According to PBE, the elpasolite Cs2KScCl6(1 1 0) surface (#225) (15.7 Å film) has an EA of 2.72 eV.
At the PBE+D3 level, the Al2NP(11-20) surface (#160) (5.2 Å film) shows an EA of 4.36 eV.
At the rVV10 level, a nanosheet of Ge2Al2Se5 (#164) (2 layers) shows an EA of 5.30 eV.
At the rSCAN level, the zinc-blende HgSe(1 1 0) surface (8.7 Å film) shows an EA of 4.75 eV.
At the PBEsol level, a nanosheet of CdSbO3 shows an EA of 5.90 eV.
According to LDA, the ordered Ga0.6Al0.4As0.4Sb0.6(11-20) surface (#160) (6.4 Å film) has an EA of 4.83 eV.
According to PBEsol, the ordered ZnSe0.2Te0.8(1 0 0) surface (#82) (4.7 Å film) has an EA of 3.57 eV.
According to HSE06+D3(BJ), the GaAlSbBi(11-20) surface (#160) (4.5 Å film) has an EA of 3.52 eV.